DFT results

Compound	Space group	System	Functional	Result
Cu	Fm-3m	-1.6% biaxial strain in the (001) plane	rVV10	resistivity–mean free path product in the basal plane 6.819 10⁻¹⁶ Ω m²; (ρλ)_c 6.697 10⁻¹⁶ Ω m²; E_strained − E_unstrained 2.757 meV atom⁻¹; average in-plane stress (tensile positive) -2.276 GPa
alpha-titanium	P6_3/mmc, #194	+1.6% equibiaxial strain in (0001), other strain components zero	PBEsol	resistivity–mean free path product in the basal plane 12.05 10⁻¹⁶ Ω m²; (ρλ)_c 10.53 10⁻¹⁶ Ω m²; E_strained − E_unstrained 6.912 meV atom⁻¹; average in-plane stress (tensile positive) 4.084 GPa
TiAl3-type NbGa3	-	-	PBEsol	resistivity–mean free path product in the basal plane 51.22 10⁻¹⁶ Ω m²; (ρλ)_c 35.47 10⁻¹⁶ Ω m²
TaWMo	I4mm, #107	-	r2SCAN	resistivity–mean free path product in the basal plane 9.265 10⁻¹⁶ Ω m²; (ρλ)_c 11.41 10⁻¹⁶ Ω m²
hcp hafnium	P6_3/mmc, #194	-	PBE	resistivity–mean free path product in the basal plane 15.08 10⁻¹⁶ Ω m²; (ρλ)_c 11.33 10⁻¹⁶ Ω m²
WGeC2	R3m, #160	-	r2SCAN	resistivity–mean free path product in the basal plane 13.89 10⁻¹⁶ Ω m²; (ρλ)_c 22.00 10⁻¹⁶ Ω m²
hcp magnesium	P6_3/mmc, #194	under biaxial strain of +1.5% in the (0001) plane	PBE	resistivity–mean free path product in the basal plane 9.725 10⁻¹⁶ Ω m²; (ρλ)_c 8.976 10⁻¹⁶ Ω m²; average in-plane stress (tensile positive) 1.141 GPa
bcc rubidium	-	under biaxial strain of -1.6% in the (001) plane	PBEsol	resistivity–mean free path product in the basal plane 25.10 10⁻¹⁶ Ω m²; (ρλ)_c 25.23 10⁻¹⁶ Ω m²
sudburyite (palladium antimonide)	-	under biaxial strain of +2% in the (0001) plane	PBEsol	resistivity–mean free path product in the basal plane 9.424 10⁻¹⁶ Ω m²; (ρλ)_c 10.76 10⁻¹⁶ Ω m²; E_strained − E_unstrained 8.467 meV atom⁻¹; average in-plane stress (tensile positive) 3.282 GPa
SiTaC2	R-3m, #166	-	LDA	resistivity–mean free path product in the basal plane 11.75 10⁻¹⁶ Ω m²; (ρλ)_c 8.655 10⁻¹⁶ Ω m²
B2 CoAl	Pm-3m	+2.25% biaxial strain in the (111) plane, other dimensions held	BLYP	resistivity–mean free path product in the basal plane 16.92 10⁻¹⁶ Ω m²; (ρλ)_c 17.41 10⁻¹⁶ Ω m²; E_strained − E_unstrained 14.04 meV atom⁻¹; average in-plane stress (tensile positive) 8.033 GPa
dibarium nitride (Ba2N)	R-3m, #166	under biaxial strain of -1.2% in the (0001) plane	r2SCAN	resistivity–mean free path product in the basal plane 25.63 10⁻¹⁶ Ω m²; (ρλ)_c 161.0 10⁻¹⁶ Ω m²; E_strained − E_unstrained 2.280 meV atom⁻¹; average in-plane stress (tensile positive) -0.796 GPa
L12 TaCo3	-	-1% uniaxial deformation along [001]	r2SCAN	resistivity–mean free path product in the basal plane 10.69 10⁻¹⁶ Ω m²; (ρλ)_c 10.96 10⁻¹⁶ Ω m²; E_strained − E_unstrained 1.126 meV atom⁻¹; applied uniaxial stress (σ > 0 for tension) -3.042 GPa
epsilon-zirconium dihydride	I4/mmm, #139	-	r2SCAN	resistivity–mean free path product in the basal plane 20.08 10⁻¹⁶ Ω m²; (ρλ)_c 18.53 10⁻¹⁶ Ω m²
B2 ScAg	-	uniaxial ε_[001] = +3%, ε_⊥ = 0	r2SCAN	resistivity–mean free path product in the basal plane 10.57 10⁻¹⁶ Ω m²; (ρλ)_c 9.675 10⁻¹⁶ Ω m²; E_strained − E_unstrained 6.110 meV atom⁻¹; applied uniaxial stress (σ > 0 for tension) 3.212 GPa
delta′-niobium nitride	-	+2% equibiaxial strain in (0001), other strain components zero	r2SCAN	resistivity–mean free path product in the basal plane 27.58 10⁻¹⁶ Ω m²; (ρλ)_c 18.88 10⁻¹⁶ Ω m²; E_strained − E_unstrained 21.32 meV atom⁻¹; average in-plane stress (tensile positive) 15.31 GPa
hcp lutetium	-	-2% uniaxial deformation along [0001]	r2SCAN	resistivity–mean free path product in the basal plane 15.03 10⁻¹⁶ Ω m²; (ρλ)_c 5.920 10⁻¹⁶ Ω m²; E_strained − E_unstrained 3.548 meV atom⁻¹; applied uniaxial stress (σ > 0 for tension) -1.882 GPa
TiRu3Al2	P-3m1, #164	-	PBEsol	resistivity–mean free path product in the basal plane 10.22 10⁻¹⁶ Ω m²; (ρλ)_c 11.20 10⁻¹⁶ Ω m²; Poisson's ratio from the Hill-averaged bulk and shear moduli 0.286; longitudinal sound velocity v_l (polycrystalline) 6.725 km s⁻¹; v_t (polycrystal) 3.679 km s⁻¹; θ_D^el 512.9 K
fcc calcium	-	under biaxial strain of -3% in the (001) plane	PBE+D3(BJ)	resistivity–mean free path product in the basal plane 12.54 10⁻¹⁶ Ω m²; (ρλ)_c 12.25 10⁻¹⁶ Ω m²; E_strained − E_unstrained 4.969 meV atom⁻¹; average in-plane stress (tensile positive) -0.699 GPa
molybdenum (Mo)	-	under biaxial strain of -0.8% in the (001) plane	LDA	resistivity–mean free path product in the basal plane 5.716 10⁻¹⁶ Ω m²; (ρλ)_c 5.715 10⁻¹⁶ Ω m²
tantalum nitride (TaN)	P6_3mc, #186	-	r2SCAN	resistivity–mean free path product in the basal plane 46.89 10⁻¹⁶ Ω m²; (ρλ)_c 47.13 10⁻¹⁶ Ω m²; relative energy E_rel vs. the WC-type polymorph 430.5 meV atom⁻¹
rock-salt NbC	Fm-3m	+1.5% uniaxial strain along [001]	LDA	resistivity–mean free path product in the basal plane 7.031 10⁻¹⁶ Ω m²; (ρλ)_c 7.132 10⁻¹⁶ Ω m²; E_strained − E_unstrained 4.939 meV atom⁻¹; applied uniaxial stress (σ > 0 for tension) 9.796 GPa
D022 tantalum trialuminide	-	-	PBE+rVV10L	resistivity–mean free path product in the basal plane 55.69 10⁻¹⁶ Ω m²; (ρλ)_c 38.17 10⁻¹⁶ Ω m²
α-Ta2C	P-3m1	-	r2SCAN	resistivity–mean free path product in the basal plane 23.38 10⁻¹⁶ Ω m²; (ρλ)_c 18.71 10⁻¹⁶ Ω m²